Simulation summary

Q: What does r2SCAN give for hydrogen interstitial (H_i) in a-In-Sn-Zn-O with In:Sn:Zn = 4:1:1 (charge: -1, H–In bonds: 1.82 Å and 1.91 Å, nearest O to H: 2.49 Å) (remark: a learned potential made the glass; this method's wavenumbers just missed their lab check)?
A: The highest-frequency H vibrational mode (harmonic) is 1669 1/cm and the net charge on H by Bader partitioning is -0.42 e.